{"compound": "AlB4Mn2W", "space_group": "Pmmm", "method": "rSCAN", "remark": "doubtful: it includes the strain energy of another functional's geometry", "ΔHf [eV per atom]": -0.3}
{"compound": "Ba2CaTaSe6", "space_group": "C2/m", "method": "OFR2", "remark": "doubtful: it includes the strain energy of another functional's geometry", "ΔHf [eV per atom]": -1.5}
{"compound": "BCrO4", "space_group": "I-4", "method": "GGA-PBEsol", "ΔHf [eV per atom]": -2.0}
{"compound": "In2Al4P3Sb3", "space_group": "P3m1", "method": "TM", "ΔHf [eV per atom]": -0.1}
{"compound": "RbBiSTe", "space_group": "R3m", "method": "GGA-PBEsol", "ΔHf [eV per atom]": -0.7}
{"compound": "P2TaTi3", "space_group": "I4mm", "method": "r2SCAN+SOC", "ΔHf [eV per atom]": -1.0}
{"compound": "AgPdTi8Zn2", "space_group": "I4/mmm", "method": "r2SCAN+rVV10", "ΔHf [eV per atom]": -0.2}
{"compound": "AlGaO6W", "space_group": "P-31c", "method": "r²SCAN", "ΔHf [eV per atom]": -2.4}
{"compound": "Hf2ZrNi4P4", "space_group": "I-42m", "method": "r²SCAN", "ΔHf [eV per atom]": -1.0}
{"compound": "CrPt", "space_group": "P4/mmm", "method": "SOGGA", "ΔHf [eV per atom]": -0.2}
{"compound": "InAl3PAs3", "space_group": "P3m1", "method": "MS-B86bl", "ΔHf [eV per atom]": -0.5}
{"compound": "Al7P4Sb3", "space_group": "R3m", "method": "r²SCAN", "ΔHf [eV per atom]": -0.4}
{"compound": "Br2Cl4K2Te", "space_group": "I4/mmm", "method": "OFR2", "ΔHf [eV per atom]": -1.3}
{"compound": "AlAu2Y", "space_group": "Fm-3m", "method": "r²SCAN", "ΔHf [eV per atom]": -0.8}
{"compound": "Ca2SiZn", "space_group": "Fm-3m", "method": "RPA@r2SCAN", "remark": "doubtful: it includes the strain energy of another functional's geometry", "ΔHf [eV per atom]": -0.3}
{"compound": "AlRu3SnY", "space_group": "P63/mmc", "method": "HSE", "remark": "doubtful: it includes the strain energy of another functional's geometry", "ΔHf [eV per atom]": -0.3}